Calculated properties

compound; symmetry; case; theory; remark; result
tetragonal In1 Ti1(201) slab; No. 123; -; r²SCAN; -; work function 3.93 eV
SrGa2As2; P2/m; -; r²SCAN; -; "binding energy of a hydrogen-like donor 6.7 meV; orbital radius of a hydrogen-like donor 60.7 Å; static permittivity that screens a point charge 17.4"
tetragonal Au1 Be2 Ru1(001) slab; No. 123; -; RPA, on RPBE's structures; -; adsorption energy of CO in the RPA -1.46 eV
monoclinic In1 Sb1 Se1; No. 11; -; r2SCAN+rVV10; -; volume 33.4 Å³ per atom
cubic Ir6 O19 Sr4(110) slab; No. 197; -; PBEsol; -; surface energy 1.21 J/m²
MnGaGe; P4/nmm; -; r²SCAN; -; bulk modulus 76 GPa
orthorhombic Co2 Mo1 Ta3(021) slab; No. 42; no spin; r²SCAN; -; surface energy 3.12 J/m²
tetragonal Ca1 La2 Se4; No. 122; -; G0W0 from r2SCAN (with r2SCAN's spin-orbit coupling added); -; "calculated least direct gap by G0W0 with spin-orbit coupling 2.99 eV; calculated excess of the least direct gap over the band gap by G0W0 with spin-orbit coupling 0.00 eV"
hexagonal Au4 La1 Zn6; No. 187; -; r²SCAN; -; formation energy -0.42 eV per atom
rhombohedral In1 Mn2 Pd4 Sn1; No. 166; -; r²SCAN; -; formation energy -0.55 eV per atom
NdLuO3; Pnma; -; r²SCAN; -; volume 14.3 Å³ per atom
Ag2S; P212121; -; r²SCAN; with most of the surface rearranged; "flatness of the equilibrium shape 1.127; sphericity of the equilibrium shape 0.94"